Calculated properties

Q: What does transition-state theory on ωB97M-V//r²SCAN+rVV10 give for tetrakis(tert-butoxo)hafnium adsorbed on a full inhibitor layer of trimethoxy(propyl)silane (bound by Si(nPr)(OMe)3 + H* → SiC5H13O2* + CH4O; 2.8 per nm²) on amorphous SiO2 with 4.1 OH/nm² (1.45 nm² slab cell, gas phase at 10 Pa) (remark: not checked against measurements; one patch of a glass that a learned potential made; the slab has a lower form; with estimated vibrations)?
A: The lg θeq for molecular adsorption at 250 °C, with no reactions considered is -8.1.

Q: What does transition-state theory on rev-vdW-DF2//r²SCAN+rVV10 give for tetrakis(dimethylamido)hafnium adsorbed on a full inhibitor layer of C6H6 (bound by C6H6 → C6H5* + ½ H2; 2.7 per nm²), less one molecule per cell, on clean W(110) (1.48 nm² slab cell, gas phase at 10 Pa) (remark: not checked against measurements; with estimated vibrations)?
A: The lg θeq for molecular adsorption at 250 °C, with no reactions considered is -10.2.

Task: estimate the transition-state theory on rev-vdW-DF2//r²SCAN+rVV10 result for MoF6 adsorbed on TiN(111) surface with 1 ML of F at the lattice positions of the next N layer (0.93 nm² slab cell, gas phase at 10 Pa) (remark: not checked against measurements; includes a rearrangement of the surface).
Answer: lg θeq for molecular adsorption at 250 °C, with no reactions considered -0.2

Task: estimate the transition-state theory on rev-vdW-DF2//r²SCAN+rVV10 result for RuO4 adsorbed on a full inhibitor layer of 2,2,6,6-tetramethyl-3,5-heptanedione (enol) (bound by Hthd + NH2* → C11H19O2* + NH3; 1.7 per nm²) on amorphous Si3N4 with 4.3×10¹⁴ cm⁻² NH2 and 4.3×10¹⁴ cm⁻² NH (1.16 nm² slab cell, gas phase at 10 Pa) (remark: not checked against measurements; its electronic state is in doubt; one patch of a glass that a learned potential made; the slab has a lower form; with estimated vibrations).
Answer: lg θeq for molecular adsorption at 250 °C, with no reactions considered -7.4

Task: estimate the transition-state theory on rev-vdW-DF2//r²SCAN+rVV10 result for isopropoxodimethylaluminium adsorbed on a full inhibitor layer of bis(dimethylamino)dimethylsilane (bound by SiMe2(NMe2)2 → SiC6H17N2* + ½ H2; 1.9 per nm²), less one molecule per cell, on clean Ru(0001) (1.57 nm² slab cell, gas phase at 10 Pa) (remark: not checked against measurements; with estimated vibrations).
Answer: lg θeq for molecular adsorption at 250 °C, with no reactions considered 0.0

Q: What does transition-state theory on rev-vdW-DF2//r²SCAN+rVV10 give for (cyclopentadienyl)tris(dimethylamido)hafnium adsorbed on a full inhibitor layer of butyl(dimethylamino)dimethylsilane (bound by SiMe2(nBu)(NMe2) + H* → SiC6H15* + C2H7N; 2.5 per nm²), less one molecule per cell, on amorphous HfO2 with 6.7 OH/nm² (1.19 nm² slab cell, gas phase at 10 Pa) (remark: not checked against measurements; one patch of a glass that a learned potential made; with estimated vibrations)?
A: The lg θeq for molecular adsorption at 250 °C, with no reactions considered is -8.0.